1. ScSeCl [Pmmn], two-dimensional (2D) nanosheet, number of layers: 3: rVV10 cleavage energy 0.3 J/m2
2. Ta4ScV7 [P2/m], dopants on mutually distant sites: HSE06 (remark: doubtful: it includes the strain energy of another functional's geometry) interaction energy of the pair (negative for attraction) -0.046 eV